| crystal | functional | remark | energy change on exchange with a top-layer atom [eV] |
|---|---|---|---|
| one adsorbed Ir atom on an Au(111) substrate | r2SCAN+rVV10 | functionals disagree on its spin | -1.665 |
| one adsorbed Ir atom on an Ni(100) substrate | RPBE | - | -0.554 |